Computed values

crystal & space group & case & theory & remark & calculated energy gap between occupied and unoccupied states [eV] \\
\hline
trigonal InGa$_3$Al$_2$Sb$_6$ & P3m1, No. 156 & - & PBEsol & - & 0.000 \\
trigonal Cd$_6$SSe$_3$Te$_2$ & P3m1, No. 156 & Ga incorporated on the Cd sublattice ($\mathrm{Ga_{Cd}}$) (site 6 of 6), 16.7% Ga & LDA & - & 0.000 \\
cubic HgTe & F$\bar{4}$3m, No. 216 & Sb incorporated on the Te sublattice ($\mathrm{Sb_{Te}}$), 1 in 16 & PBEsol & - & 0.000 \\
orthorhombic TaNbP$_2$ & Imm2, No. 44 & Ti incorporated on the Ta sublattice ($\mathrm{Ti_{Ta}}$), 11.1% Ti & PBE & - & 0.000 \\
monoclinic YSc$_2$N$_3$ & C2/m, No. 12 & Ti incorporated on the Sc sublattice ($\mathrm{Ti_{Sc}}$) (site 1 of 3), 1 in 8 & PBE & - & 0.000 \\
InGaPSb & Pmm2 & - & r2SCAN & - & 0.048 \\
hexagonal MoSSe & P$\bar{6}$m2, No. 187 & neutral vacant S site ($\mathrm{Va_{S}}$), 24-atom cell & PBE & - & 0.078 \\
rhombohedral SnSi$_7$ & R3m, No. 160 & neutral vacant Sn site ($\mathrm{Va_{Sn}}$), 32-atom cell & vdW-DF & doubtful: the moment doesn't fit the electron count, so bands are partly filled on this k-mesh & 0.000 \\
rhombohedral Cd$_2$SeTe & R3m, No. 160 & neutral vacant Te site ($\mathrm{Va_{Te}}$) (site 2 of 2), 32-atom cell & HSE06@PBE & doubtful & 0.732 \\
In2PAs & C222 & under +1% of biaxial strain in the (110) plane ({100} on the underlying cubic axes) & PBEsol & - & 0.000 \\
HfTiTe$_4$ & - & neutral vacant Hf site ($\mathrm{Va_{Hf}}$) in a sheet, 36-atom cell & HSE06 & - & 0.000 \\
trigonal SrMg$_2$Bi$_2$ & P$\bar{3}$m1, No. 164 & neutral interstitial Mg ($\mathrm{Mg_{i}}$), 30-atom cell & r2SCAN & - & 0.000 \\